Simulation summary

Crystal & Space group & Method & Lowest optical phonon frequency at Γ (imaginary shown as negative) [cm-1] \\
\hline
CaPb4Se5 & I4/m & PET-OMat-S (machine-learned potential) & 42.15 \\
MgGeAl2In2O8 & Cm & MACE-MPA-0 (machine-learned potential) & 67.38 \\
HgBr2 & Cmc21 & SevenNet-l3i5+D3(BJ) (machine-learned potential) & 13.44 \\
orthorhombic Y2MgO4 & Cmce & MACE-MPA-0 (machine-learned potential) & -146.3 \\
tetragonal CoLaGe & I4_1md & SevenNet-l3i5 (machine-learned potential) & 35.70 \\
hexagonal Cu6TiY2 & P6/mmm & PET-OMat-S (machine-learned potential) & 86.11 \\
tetragonal PtNi2Ti & P4/mmm & PBEsol & 148.8 \\
trigonal Nb3VC2N2 & P3m1 & MACE-MPA-0 (machine-learned potential) & 86.20 \\